First-principles data

YNbO4 in #115; MACE-MPA-0 (machine-learned potential); lowest q = 0 optical phonon frequency ν_opt (minus sign if imaginary) -182.7 cm-1
ferroelectric LiTaO3 in R3c, +1.5% uniaxial strain along [11-20]; GGA-PBE; lowest q = 0 optical phonon frequency ν_opt (minus sign if imaginary) 130.9 cm-1
ordered Si0.5Ge0.5 in #53, -1% biaxial strain in the (001) plane; PET-MAD-S 1.6 (machine-learned potential); lowest q = 0 optical phonon frequency ν_opt (minus sign if imaginary) 80.88 cm-1
SnCSi6 in #160; GGA-PBE; lowest q = 0 optical phonon frequency ν_opt (minus sign if imaginary) 100.8 cm-1
CaPbTi2O6 in P4mm, at 10 GPa; GGA-PBE; lowest q = 0 optical phonon frequency ν_opt (minus sign if imaginary) 28.95 cm-1; ε_∞ (isotropic average) 6.818; mean long-wavelength refractive index 2.611
Zr2As3PS12 in #6, +2.25% shear strain between [001] and [010]; GGA-PBE; lowest q = 0 optical phonon frequency ν_opt (minus sign if imaginary) 50.42 cm-1
LiAg3 in Pm-3m; LDA; lowest q = 0 optical phonon frequency ν_opt (minus sign if imaginary) 120.7 cm-1
ReAsF in #187; PBE+D3(BJ); lowest q = 0 optical phonon frequency ν_opt (minus sign if imaginary) -272.8 cm-1
zinc-blende ZnSe, +3% biaxial strain in the (111) plane, other dimensions held; GGA-PBE; lowest q = 0 optical phonon frequency ν_opt (minus sign if imaginary) 172.0 cm-1
ordered Cd0.5Hg0.5Se in #156, +1.5% uniaxial strain along [1-100]; GGA-PBE; lowest q = 0 optical phonon frequency ν_opt (minus sign if imaginary) 27.82 cm-1
α-Al2O3 in R-3c; LDA; lowest q = 0 optical phonon frequency ν_opt (minus sign if imaginary) 308.2 cm-1
zinc-blende AlP, -4.5% uniaxial strain along [110]; PET-OMat-S (machine-learned potential); lowest q = 0 optical phonon frequency ν_opt (minus sign if imaginary) 430.6 cm-1